[MACE-MPA-0 (machine-learned potential)] PdPt2NiGe2 (palladium platinum nickel germanide) (P3m1), iridium substituting for platinum (Ir_Pt) (next to 4 Ge, 3 Pd and 3 Pt), 1 of 12 replaced: substitutional energy = 0.58 eV
[r2SCAN+SOC] intermetallic Sr6PtBi2(10-10) (P-62m), film 15.2 angstroms in thickness (remark: doubtful: it includes the strain energy of another functional's geometry): surface energy per unit area = 0.43 J m-2
[HSE06] intermetallic Ba2Sr6Ca(110) (C2/m), film 10.8 angstroms in thickness: vacuum work function = 2.34 eV
[MS1] SrYAl4 (F-43m), neutral Sr interstitial, 24-atom cell: electronic density of states near the Fermi level (within about 0.4 eV) = 0.412 states/eV per atom
[mBEEF] ZrTa3C4 (zirconium tantalum carbide) (R-3m), neutral oxygen at an interstitial site (O_i), vs. pure elements, 32 atoms/cell (remark: doubtful: it includes the strain energy of another functional's geometry): defect formation energy = 1.24 eV
[optB88-vdW] CoNiCu (P4mm), (110) surface, 6.9 Å film: vacuum work function = 4.60 eV
[PBEsol+DMFT] intermetallic LiMn2Rh3 (P4/mmm): largest local d moment surviving at long times in the paramagnet = 3.681 μ_B, highest instantaneous on-site magnetic moment of the d electrons = 3.838 μ_B
[r2SCAN+rVV10] LaBi3Fe4O12 (Pm), neutral Bi vacancy (site 3 of 3), 40-atom cell: net spin magnetisation per cell = 37 μ_B, max. atomic spin moment m_s = 3.829 μ_B
[SG4] TiNb5 (Cmmm), (100) surface, 9.2 Å film: electronic density of states near the Fermi level (within about 0.2 eV) = 1.494 states/eV per atom
[r2SCAN] intermetallic IrPtNi2Al4 (C2/m): computed bandgap = 0.00 eV
[HSE06] BaSr3S4 (Cmmm), P substituting for S (next to 1 Ba and 5 Sr), 1 in 16 (remark: doubtful: two programs disagree under PBEsol): max. atomic spin moment m_s = 0.672 μ_B
[PBEsol] intermetallic Pt2Ni3Al5(110) (P2/m), film 10.9 angstroms in thickness: electronic density of states near the Fermi level (within about 0.2 eV) = 0.449 states/eV per atom
[PBEsol] theta-Al2Cu (I4/mcm), Cd substituting for Cu, 25% Cd: electronic density of states near the Fermi level (within about 0.4 eV) = 0.310 states/eV per atom
[LDA] intermetallic CoAgAl (I4mm): electronic density of states near the Fermi level (within about 0.2 eV) = 0.488 states/eV per atom, mean carrier speed at the Fermi energy = 4.308 10⁵ m/s
[HSE06] Hg5Zn2Se7 (P1): computed widest DOS gap near the Fermi level E_F = 0.537 eV, computed HOMO-LUMO energy gap ΔE_HL = 0.537 eV
[r2SCAN] W3GeSi5 (Fmm2), Bi substituting for Si (next to 1 Ge, 4 Si and 5 W), 1 in 15: substitutional energy = 4.44 eV